[r2SCAN] Cd2TeSe in Cm: mean separation ⟨d⟩ between tellurium and its 4 closest neighbors = 2.815 Å
[PBEsol] RuAsP in No. 31, point defect Re_Ru, substituted fraction x = 1/8 (remark: doubtful: the moment doesn't fit the electron count, so bands are partly filled on this k-mesh): net spin magnetization integrated over the cell = 0.590 μB, maximum local spin moment = 0.221 μB
[r2SCAN] HfNbCN in No. 156: lattice constant a = 3.116 Å, length of lattice vector c = 5.429 Å
[PBE+D3(BJ)] In3Se2S in No. 8, two-dimensional crystal, N = 2 layers: mean nearest-neighbour distance = 2.594 Å, thickness excluding van der Waals radii = 13.71 Å, average layer-to-layer distance = 8.262 Å